When Er4O24RbTa2TlW4 (P21) is calculated with PBE0 (remark: 4f moments left out), the net magnetic moment μ is 0.00 μB per atom.
When As3GaIn2Mg3Se3 (Pmn21) is calculated with DFT-HSE06, the net magnetic moment μ is 0.00 μB per atom.
We ran vdW-DF3-opt2 on ZrW2O8 (C2/c) and found that its net magnetic moment μ is 0.00 μB per atom.
When GeNZr3 (Cmcm) is calculated with DFT-r2SCAN, the net magnetic moment μ is 0.00 μB per atom.